At the DFT-r2SCAN level, a free-standing 3.08 nm thick (111) film of Rh (Fm-3m) (14 atomic layers, with 8 O atoms/nm² adsorbed in an ordered layer on the top face, 300 K, current along [10-1]) (remark: not checked against measurements) shows a width-normalised Sharvin conductance GSh/W of 61.2 G₀/nm, a ballistic conductance per unit area of 1.54 ×10¹⁵ S/m², a ballistic conductance per area normalized to the bulk value of 0.666 and a σ/σ_bulk in the constant relaxation time approximation with τ = τ_bulk of 0.477.
At the DD-PBE0 on HSE06 geometries level, an Al(Zr)-Al(Zr) pair in monoclinic ZrO2 (charge -1, spin 1/2, about C1 symmetry, nucleus: Zr with 7 O at 2.03 to 2.33 Å, 2.22 Å from the atom with the most spin) (remark: this charge is never the stable one) shows a CQ(⁹¹Zr) of 36.1 MHz and a spin density integrated over the atom's Voronoi cell of -0.006 electrons.
According to RPBE//rev-vdW-DF2, the bond-breaking step SiH4* → SiH3* + H* on chlorine-precovered ruthenium (0001), 6.9 Cl nm⁻² (1.02 nm² cell) has an activation energy of the reverse reaction from the separately adsorbed products of 0.42 eV.
According to r2SCAN+rVV10//rev-vdW-DF2, the reaction cyclo[CCH2CH2CHCHCH2CH2CH]* → cyclo[CCH2CHCHCHCH2CH2CH]* + H* on Al/Cu-terminated θ-CuAl2(101) (remark: not checked against measurements) has an energy change of the surface reaction, each species adsorbed on its own of -0.17 eV.
At the PBEsol ΔSCF on HSE06 geometries level, a Si atom (bonded to 3 N at 1.77 to 1.86 Å; 0.0 Å from the defect's centre; 5.2 Å into the amorphous Si3N4 from the interface at the N face (000-1) of Al0.25Ga0.75N) at a Si dangling bond (backed by three N) (charge -1; 5.2 Å into the amorphous Si3N4 from the interface at the N face (000-1) of Al0.25Ga0.75N) in a stack of Si3N4 on polar Al0.25Ga0.75N surfaces (remark: atoms' shifts narrowly missed their lab check; one small model of the interface; the frozen core made Si's shifts 12% too large in test molecules) shows a Si 2p core-level shift with respect to the mean binding energy in the interior of a-Si3N4 without the defect of -2.27 eV, an initial-state contribution to the Si 2p core-level shift relative to the mean line position inside defect-free amorphous Si3N4 of -1.95 eV and a Si 2p CLS, screening part (ref. mean line inside defect-free a-Si3N4) of -0.32 eV.
According to DFT-HSE06, H_i defect in amorphous Sn-Zn oxide, cation ratio Sn:Zn = 1:1 (mean over 4 sites with 1 Sn around the site) (remark: a learned potential made the glass; not checked against measurements; in r2SCAN it would probably ionise first at some sites) has a lowest barrier for a single H hop between metal atoms, charge state -1 of 1.34 eV.
According to transition-state theory on r2SCAN+rVV10, the reaction NH3(g) → NH2* + H* (dissociative adsorption; NH2 goes to the In atom and H to the N atom) at two bonded surface atoms (bare In and bare N) on bare InN(11-20) (1.40 nm² cell) (remark: this method missed its lab check on barriers) has a log10 of the reaction rate per free site in s⁻¹ from the gas at 1 Torr and 550 °C of 4.8, a log10 of the reaction rate per free site in s⁻¹ from the gas at 1 Torr and 700 °C of 4.6, a log₁₀ of the first-order rate constant for reaction from the adsorbed state, in s⁻¹, at 400 °C of 5.2, a log₁₀ of the first-order rate constant for reaction from the adsorbed state, in s⁻¹, at 550 °C of 6.7 and a log₁₀ of the first-order rate constant for reaction from the adsorbed state, in s⁻¹, at 700 °C of 7.8.
According to PBEsol on rescaled r2SCAN geometries, a free-standing 1.14 nm thick (110) film of Cu (Fm-3m) (9 atomic layers, with 5.5 F atoms/nm² adsorbed in an ordered layer on the top face, 300 K, current along [1-10]) (remark: not checked against measurements) has a width-normalised Sharvin conductance GSh/W of 13.5 G₀/nm, a ballistic conductance per unit area of 0.919 ×10¹⁵ S/m², a ballistic conductance per area normalized to the bulk value of 0.777, a σ/σ_bulk in the constant relaxation time approximation with τ = τ_bulk of 0.596 and a ballistic conductance relative to the clean film along the same crystal direction of 0.778.
According to DFT-r2SCAN, a P(N)-As(N) pair in GaN (charge 0, C1 symmetry, local vibrational mode: the 2nd highest of 3, in a phonon gap) (remark: its lab check passed, but had no case like this) has a harmonic wavenumber ν̃ of 480 cm⁻¹.
According to rev-vdW-DF2 on r2SCAN+rVV10 geometries, one NH3 molecule in GeSe2 (amorphous) (at one cell's bottleneck, in a ring of 10 Ge and 10 Se atoms, centred 2.37 Å from the nearest atom of the undisturbed glass, closest contact N to Se 2.65 Å) (remark: not checked against measurements; a learned potential made the glass; the top is approximate, as no saddle converged) has a percolation barrier for permeation through the glass, measured from the free gas of -0.04 eV and an activation energy for diffusion, from the most stable site to the top of the easiest path through the glass of 0.41 eV.
According to DD-PBE0 on r2SCAN geometries, an extra W atom in hydrogenated amorphous carbon (a-C:H) with 36% H (Fermi level at mid-gap) (remark: not checked against measurements; the glass is a bond-switching model; no lower charge was tried; an electronic state is unsure) has a charge state with the lowest formation energy of 0.00 e.
At the PBEsol ΔSCF on r2SCAN+rVV10 geometries level, an F atom (bonded to Ti, and to Ir of the surface; F-Ti 1.93 Å, F-surface Ir 2.14 Å) of intact adsorbed TiF4 on Ir(111)-(2×2) with 0.25 ML of O in fcc sites (coverage 0.98 per nm²) (remark: its lab check passed, but had no case like this; partly dissociated, with a bond stretched by over 18%; a bond of the surface opens) shows a F 1s core-level binding energy relative to EF (calibrated against one experimental peak) of 683.69 eV.